According to DFT-PBEsol, V_Rh migration along the CsCl-type RhAl Σ3(112)[1-10] STGB (remark: not checked against measurements) has a segregation energy from the same defect in bulk RhAl (negative if bound) of -0.13 eV. At the DFT-PBEsol level, diffusion of the Al vacancy along the coincidence interface of RhAl(110) with O-terminated α-quartz SiO2(0001) (lattices matched 10:6 by surface cells, in-plane rotation 0°, SiO2 lattice strained to fit by 0.9% and -1.1%) (remark: the same calculation in r2SCAN missed its lab check; an idealized interface; metastable, as the host can rebuild around the defect) shows a segregation energy from the same defect in bulk RhAl (negative if bound) of 1.14 eV.